* ordered Sn0.75Si0.25O2 [Cmmm], neutral V_O (next to 3 Sn), calculated in a cell of 24 atoms: PBE mean outward shift of the defect site's first shell of neighbours -0.096 Å, largest shift of a host atom 0.155 Å
* Zr5C2N3 [C2/m]: PET-MAD-S 1.6 (machine-learned potential) formation energy -1.67 eV per atom
* LiNbO3-type ZnSnO3 [R3c], Cu substituting for Zn, 1 in 8: PBEsol lattice constant a 5.283 Å, lattice constant c 14.02 Å, mean distance from the doped site to its 3 nearest neighbours 2.030 Å, change in volume per atom -0.150 %
* InGaAlAs3 [Imm2]: r2SCAN lattice constant a 4.105 Å, lattice constant b 4.111 Å, lattice constant c 17.48 Å, density 4.910 g/cm³, mean distance to the nearest neighbour 2.493 Å, shortest distance between two atoms 2.464 Å
* HfTiO4 [C2/m], (100) surface, 5.1 Å film: PBE surface energy 0.93 J/m²
* GaAlN2 [R-3m]: PBEsol volume 8.8 Å³ per atom
* indium metaphosphate [Cc]: r²SCAN+D3(BJ) electron effective mass 0.60 electron masses
* In3AsSb2 [Imm2], (010) surface, 6.9 Å film: PBE+D3 electron affinity 4.26 eV
* ordered Hf0.125Ti0.875Si [Pm], substitutional vanadium on the titanium site (site 7 of 7), 1 of 14 replaced: r2SCAN substitution energy 0.86 eV
* Ti3CN2 [P-3m1], neutral B_i, calculated in a cell of 24 atoms: r2SCAN density of states within about 0.4 eV of the Fermi level 0.322 states/eV per atom
* TaNb2P3 [P-6m2], substitutional vanadium on the niobium site, 1 of 8 replaced: PBE lattice constant a 3.315 Å, lattice constant c 9.969 Å, mean distance from the doped site to its 6 nearest neighbours 2.481 Å, change in volume per atom -1.231 %
* CoPdAs (001) surface [Pnma], thickness t = 10.4 Å: PBE mean distance to the nearest neighbour 2.394 Å, distance between the film's outermost nuclei 8.850 Å, shortest distance between two atoms 2.279 Å
* Na2LiGaAs2 (110) surface [Cmce], thickness t = 13.9 Å: LDA (remark: doubtful: it includes the strain energy of another functional's geometry) surface energy 0.65 J/m²
* MnZnS2 (11-20) surface [P3m1], thickness t = 3.8 Å: HSE06 (remark: not the ground state) electron affinity 3.20 eV
* MnP-type platinum silicide (001) surface, thickness t = 11.8 Å: PBE density of states within about 0.2 eV of the Fermi level 0.278 states/eV per atom
* β-germanium nitride (0001) surface [P6_3/m], thickness t = 7.7 Å: PBE (remark: doubtful: it includes the strain energy of another functional's geometry) surface energy 1.97 J/m²